HfRuRhGa (space group F-43m, No. 216), 99Ru Mössbauer spectrum
functional: r2SCAN
chemical isomer shift of Ru relative to ruthenium metal: -0.50 mm/s
signed quadrupole coupling constant (QCC) of Ru: 0.00 mm/s

MnRuP (space group P-62m, No. 189), 99Ru Mössbauer spectrum
functional: r2SCAN
chemical isomer shift of Ru relative to ruthenium metal: -0.45 mm/s
signed quadrupole coupling constant (QCC) of Ru: 0.09 mm/s
zz component of the Ru electric-field-gradient tensor in its principal axis system: 1.22 ×10²¹ V/m²
ηQ(Ru): 0.80

Ru2Ir3Zn (space group P4/mmm), 99Ru Mössbauer spectrum
functional: r2SCAN
chemical isomer shift of Ru relative to ruthenium metal: -0.10 mm/s
signed quadrupole coupling constant (QCC) of Ru: -0.23 mm/s
zz component of the Ru electric-field-gradient tensor in its principal axis system: -2.93 ×10²¹ V/m²
ηQ(Ru): 0.00

Ba3NiRuIrO9 (space group P-3m1, No. 164), 99Ru Mössbauer spectrum
functional: r2SCAN
chemical isomer shift of Ru relative to ruthenium metal: -0.02 mm/s
signed quadrupole coupling constant (QCC) of Ru: -0.05 mm/s
zz component of the Ru electric-field-gradient tensor in its principal axis system: -0.69 ×10²¹ V/m²
ηQ(Ru): 0.00